DFT results

At the DFT (PBEsol) level, ZrTe2 (space group C2/m) shows an avg. distance from Te to its 6 NNs of 3.093 Å. At the r2SCAN meta-GGA level, Sn4Cd2Te3S3 (space group Amm2) shows an avg. distance from Te to its 6 NNs of 3.069 Å.